Simulation summary

At the r2SCAN, with HSE06's ε∞ level, Cu6Cr3RhMo4O24 in R-3, No. 148 shows an ω_max(Γ) with LO–TO splitting of 764 1/cm and a refractive index for light polarised along the slowest principal axis of 2.79.

According to r2SCAN, Y2InGa3O9 in P63cm has an enthalpy of formation of -2.63 eV/atom.